Computed values

Calculations on a surface Zr atom (bonded to 7 O, and to F of the adsorbate; 1.4 Å below the adsorbate-free surface's top heavy atom) beside reacted CF2 (split into CF (on O and Zr) and F (on Zr)) on bare monoclinic ZrO2(-111) (coverage 0.75 per nm²) with r²SCAN on r²SCAN+rVV10 geometries (remark: other products may be lower) yield a net Bader charge of the zirconium atom in the ground state of 2.64 e and an atoms-in-molecules (AIM) charge on Zr with the core vacancy present and its charge counted of 2.69 e.
Calculations on the Al$_{Hf}$-Ti$_{Hf}$ associate in ordered Hf$_{0.5}$Zr$_{0.5}$O$_2$ (space group Pc, monoclinic) (polar o-phase, (001) planes stacked Hf/Zr/Hf/Zr, q = -1) with r²SCAN yield a Zr Bader charge (one atom, 4.5 Å from the defect center) of 2.66 e and a Zr Bader charge (one atom, 5.3 Å from the defect center) of 2.66 e.